DFT results

[revPBE] matlockite-type SrFBr, (100) surface plane, 4.2 Å film: CBM depth below vacuum = 2.02 eV
[DFT-PBE] TiRu2Al in P4/mmm, (110) surface plane, 8.5 Å film (remark: doubtful: it includes the strain energy of another functional's geometry): surface energy per unit area = 2.38 J/m^2
[DFT-PBEsol] orthorhombic CrAs, (010) surface plane, 7.2 Å film: DOS near EF (about ±0.4 eV) = 0.673 states/eV per atom, electron spin polarization in an energy window around EF = 42.72 %, largest on-site spin moment = 2.752 μB
[MACE-MPA-0 (machine-learned potential)] MnP-type NiGe, (001) surface plane, 8.6 Å film: surface energy per unit area = 1.24 J/m^2